bare monoclinic HfO2(-111), reaction SiH4 → SiH3* + H* (dissociative adsorption), 1.31 nm² cell / r²SCAN+rVV10 (remark: charges from the smooth valence density) / Bader charge QB (reacting Hf, TS): 2.57 e / Bader charge QB (reacting O, TS): -1.50 e / Bader charge QB (reacting Si, TS): 2.76 e / Bader charge QB (reacting H, TS): -0.53 e